Simulation summary

Within harmonic transition-state theory on rev-vdW-DF2, Al(CH<sub>3</sub>)Cl<sub>2</sub>* dissociation to Al(CH<sub>3</sub>)Cl* + Cl* at the (211) surface of rhodium (remark: this method missed its lab check on barriers) is found to have a log10 of the forward rate constant in s⁻¹ (200 °C) of 11.8, a log10 of the forward rate constant in s⁻¹ (300 °C) of 11.9, a log10 of the forward rate constant in s⁻¹ (400 °C) of 12.0, a log10 of the backward rate constant in s⁻¹ (300 °C, per site at unit coverages) of 8.5 and a log10 of the reaction probability per collision from the gas (300 °C) of 0.0.